Ba3Au4Bi4 [Immm, no. 71] by r²SCAN+rVV10 → average imaginary part of the interband relative permittivity (800–2500 nm) 23
Li3Pt2P [I4_1/amd, no. 141] by r²SCAN → average imaginary part of the interband relative permittivity (800–2500 nm) 29
SrSi6 [Cmcm, no. 63] by r²SCAN → average imaginary part of the interband relative permittivity (800–2500 nm) 12
La4RuPd3 [Pmm2, no. 25] by r²SCAN → average imaginary part of the interband relative permittivity (800–2500 nm) 29
K3Os2P3 [P2_1/m, no. 11] by r²SCAN → average imaginary part of the interband relative permittivity (800–2500 nm) 8.6
La2Ni3ZnAs4 [P-4m2] by r²SCAN → average imaginary part of the interband relative permittivity (800–2500 nm) 28
Zr3Ru4In [R-3m, no. 166] by r²SCAN → average imaginary part of the interband relative permittivity (800–2500 nm) 24
Zr2Co2Ag [P4/mbm] by r²SCAN → average imaginary part of the interband relative permittivity (800–2500 nm) 36